non-polar orthorhombic (Pbcn) HfO2 (clamped to the polar phase's (001) plane at -1% biaxial strain, in its own lowest orientation) was studied in PBEsol (remark: not checked against measurements), where its energy relative to the polar orthorhombic Pca2_1 film equals 55.4 meV per formula unit.